Computed values

Nb4Se3S5 (No. 8) by HSE06+D3(BJ) => density of states within about 0.4 eV of the Fermi level 0.407 states/eV per atom, energy of mixing from NbSe2 and NbS2 in the P-3m1 structure 1.078 meV/atom
TiZr2TaSe8 (No. 12) by MS-PBEl => density of states within about 0.4 eV of the Fermi level 0.345 states/eV per atom
Ge9Si2C (P3m1), neutral Ge vacancy (site 7 of 9), 48-atom cell by GFN1-xTB (tight binding) => density of states within about 0.4 eV of the Fermi level 0.280 states/eV per atom
Ca4Al3Si (No. 25), neutral Al-on-Si antisite defect, 32-atom simulation cell by GGA-PBEsol => density of states within about 0.4 eV of the Fermi level 0.624 states/eV per atom
Sr5As3 (P63/mcm) by AM05 => density of states within about 0.4 eV of the Fermi level 0.268 states/eV per atom
Pt3Al (I4/mcm), As substituting for Al, 1 in 8 by HSE => density of states within about 0.4 eV of the Fermi level 0.376 states/eV per atom
Ir7Rh (No. 225), Pt at the Ir position (next to 10 Ir and 2 Rh), substituted fraction x = 1/28 by HSE => density of states within about 0.4 eV of the Fermi level 0.718 states/eV per atom
Sr2Cu7AgAs4 (No. 12), short dopant–dopant distance by r²SCAN => density of states within about 0.4 eV of the Fermi level 0.223 states/eV per atom, interaction energy of the pair (negative for attraction) 0.019 eV
SnPt3SSe7 (P3m1), neutral Pt vacancy (site 3 of 3), 48-atom cell by LDA => density of states within about 0.4 eV of the Fermi level 0.308 states/eV per atom
Ti2Pt9Ge (No. 123), neutral Ti monovacancy, 24-atom simulation cell by HSE => density of states within about 0.4 eV of the Fermi level 0.430 states/eV per atom
Sr2RuCoSi2 (P-4m2) by HSE12s => density of states within about 0.4 eV of the Fermi level 0.437 states/eV per atom
Ir7Al (No. 71) by GGA-PBEsol => density of states within about 0.4 eV of the Fermi level 0.818 states/eV per atom
MgNi2AsO6 (No. 146), neutral Cu interstitial, 40-atom simulation cell by r²SCAN (remark: doubtful) => density of states within about 0.4 eV of the Fermi level 0.199 states/eV per atom, spin polarisation near the Fermi level 97.46 %, net spin moment of the cell 13 μB, largest spin moment on one atom 1.581 μB
Ca2Pt2In3Sn (Cm) by HSE => density of states within about 0.4 eV of the Fermi level 0.307 states/eV per atom
Y4N3 (No. 221), O at the N position, substituted fraction x = 1/24 by r²SCAN (remark: doubtful) => density of states within about 0.4 eV of the Fermi level 0.347 states/eV per atom
HfTi2TaN4 (P3m1) by GGA-PBEsol => density of states within about 0.4 eV of the Fermi level 0.365 states/eV per atom
Au3In (Pm-3m), neutral In vacancy, 32-atom cell by OFR2 (remark: doubtful) => density of states within about 0.4 eV of the Fermi level 0.320 states/eV per atom
Ni9Al2Ga (No. 123) by GGA-PBEsol => density of states within about 0.4 eV of the Fermi level 0.985 states/eV per atom, spin polarisation near the Fermi level -24.07 %, largest spin moment on one atom 0.242 μB
Nb4Pd5 (No. 139), neutral Pd monovacancy (next to 6 Nb and 6 Pd), 27-atom simulation cell by OFR2 => density of states within about 0.4 eV of the Fermi level 0.841 states/eV per atom
Hf2MnNi9 (No. 123), neutral Ni monovacancy (site 4 of 4), 48-atom simulation cell by GGA-PBEsol => density of states within about 0.4 eV of the Fermi level 0.738 states/eV per atom, spin polarisation near the Fermi level 19.39 %, net spin moment of the cell 16.9 μB, largest spin moment on one atom 3.393 μB
Rh3In4 (R-3m) by BEEF-vdW => density of states within about 0.4 eV of the Fermi level 0.480 states/eV per atom
BaCaAu2 (No. 123), Sr at the Ca position, substituted fraction x = 1/8 by GGA-PBEsol => density of states within about 0.4 eV of the Fermi level 0.646 states/eV per atom
Sr5Au2Ga (Fmmm), neutral Ga vacancy, 32-atom cell by r2SCAN+D3(BJ)-ATM => density of states within about 0.4 eV of the Fermi level 0.754 states/eV per atom
Ta5NbC3Se6 (No. 8) by r2SCAN-L => density of states within about 0.4 eV of the Fermi level 0.238 states/eV per atom